Computed values

Q: What does CHGNet 0.3.0 (machine-learned potential) give for WMoO6 (space group P4212) (remark: doubtful)?
A: The lowest zone-center optical phonon frequency (negative if imaginary) is -205.2 cm⁻¹.